Calculated properties

Formula & Case & Functional & Density of electronic states g(E) within roughly 0.2 eV on either side of the Fermi level [states/eV per atom] \\
\hline
lautite (CuAsS) & (010) face, 7.5 Å film & PBEsol & 0.306 \\